Simulation summary

| compound | method | remark | minimum energy thermochemically required for the reaction at 0 K [eV] |
|---|---|---|---|
| electron-impact cracking of CH2ClBr gas to CH2Br⁺ + Cl + 2e⁻ | CCSD(T)//ωB97X-D3(BJ) | - | 11.90 |
| the gas-phase dissociative ionization e⁻ + Nb(NtBu)Cl → Nb(NtBu) + Cl⁺ + 2 e⁻ | PBE0-D3(BJ)//ωB97X-D3(BJ) | not checked against measurements | 17.61 |